Computed values

DFT (r2SCAN) predicts that S substituting for Si in plane 3 (site 3, 4 Si neighbors) at the a-Hf0.50Si0.50/Si interface, sample 4 has a volume added by the dopant of 4.62 Å³, an energy left once the dopant is taken out of 0.00033 eV and a volume change left once the dopant is taken out, in size of 0.17 Å³.
r2SCAN (VASP) gives oxygen on a monolayer of Pt on Ag on Au(111) a O adsorption energy at 1/4 ML of -1.74 eV, a O adsorption energy from 1/4 to 1/2 ML of -0.905 eV, a O adsorption energy from 1/2 to 1 ML of 0.652 eV and a upright O vibration at 1/4 ML of 401 cm⁻¹.
the mean of r2SCAN and BEEF-vdW predicts that O/Ag(111) after exposure to 30 L of O2 at 400 K (remark: a saddle wasn't confirmed) has an adsorption energy of the last O atoms of -0.35 eV and a mean O adsorption energy of -0.422 eV.
PET-MAD (a learned potential) predicts that a (10-13) ruthenium grain boundary doped with O interstitially in void 1 and substitutionally on the loosely packed Ru site has a segregation energy per defect of -1.15 eV, a boundary energy of -1.04 J/m² and an excess volume of 0.894 Å.
PET-MAD (a learned potential) gives Ru GB (20-21) with interstitial impurities (C at site 1, O at site 2) a segregation energy per defect of -0.842 eV, a boundary energy of -0.302 J/m² and an excess volume of 0.508 Å.
the mean of r2SCAN and BEEF-vdW gives O on Pb(111) under +4% strain a O adsorption energy at 1/4 ML of -1.47 eV, a O adsorption energy from 1/4 to 1/2 ML of -1.52 eV, a O adsorption energy from 1/2 to 1 ML of -1.52 eV, a upright O vibration at 1/4 ML of 232 cm⁻¹ and an energy of swapping the top two layers under oxygen of 0.00 eV/atom.
r2SCAN (VASP, relaxed) predicts that C substituting for Si in plane 3 (site 1, 4 Si neighbors) at the a-Zr0.50Si0.50/Si interface, sample 3 has a segregation energy from the bulk of -0.134 eV, a shift of the electron barrier of 0.0588 eV and a volume added by the dopant of -11.6 Å³.
r2SCAN (VASP, on a learned potential's structure) predicts that Si hopping along Si¹⁺-O-Si⁴⁺ at a Si(110)/SiO2 interface, model A (across 28: Si-O-Si 150°) has a formation energy relative to the atom in crystalline Si of 2.22 eV and an energy change in the hop of 2.20 eV.
HSE06 (CP2K, on a learned potential's structure) gives boron diffusion via Si⁰–Si²⁺–O in Si(001)/SiO2 interface model A (entry 47, d(Si–Si) = 2.36 Å, ∠Si–O–Si = 147°) with charge q = +1 a formation energy relative to the atom in crystalline Si and a host with the same charge of 1.91 eV and a migration barrier of 1.29 eV.
DFT (r2SCAN) predicts that In substituting for Si in plane 3 (site 1, 4 Si neighbors) at the a-Ti0.33Si0.67/Si interface, sample 4 has a volume added by the dopant of 6.37 Å³, an energy left once the dopant is taken out of 0.0016 eV and a volume change left once the dopant is taken out, in size of 0.16 Å³.
LDA (SIESTA, on a learned potential's structure, single-ζ) predicts that a Σ3(112) grain boundary in Mo with O in hole 1 has a specific resistance of 0.9974 fΩ m².
r2SCAN (CP2K, relaxed) predicts that an elementary O diffusion step along O–Si(IV)–O in non-crystalline SiO2 (sample E, around site 38, 123° and 116° Si–O–Si bridges) has a formation energy relative to the atom in crystalline Si of 3.94 eV and an energy change in the hop of 0.541 eV.
r2SCAN (VASP, relaxed) gives Ga substituting for Si in plane 3 (site 1, 4 Si neighbors) at the a-Ti0.50Si0.50/Si interface, sample 7 a segregation energy from the bulk of -0.808 eV, a shift of the electron barrier of 0.419 eV and a volume added by the dopant of 1.32 Å³.
PET-MAD (a learned potential, grain ang: 16, relaxed ang: 12) predicts that a Σ13(510) grain boundary in W with B at interstitial site 1 and Si at the roomy substitutional site has a segregation energy per defect of -1.64 eV and an excess volume of 1.03 Å.
PET-MAD (a learned potential) predicts that Pt hopping along Si⁴⁺-O-Si⁴⁺ in amorphous SiO2, model A (across 4: Si-O-Si 124°) at +5.0% strain has an energy change in the hop of 0.575 eV and a migration barrier of 0.72 eV.
LDA (SIESTA, on a learned potential's structure, single-ζ) gives a Σ5 (100) twist grain boundary in Mo with a vacancy at the loose site a specific resistance of 0.9308 fΩ m².